Simulation summary

- Ga2 In1 N3 in Cm, #8, -2% biaxial strain parallel to (100): PBE0@PBE calculated minimum vertical band gap 2.307 eV